First-principles data

A 2D form of Ga2SSe (Cm) (2-layer) was studied in rVV10 (remark: doubtful), where its ionization energy equals 5.7 eV.

the Ag2AsSe3(100) surface (Imm2) (slab thickness = 9.1 Å) was studied in DFT-r2SCAN, where its ionization energy equals 5.5 eV.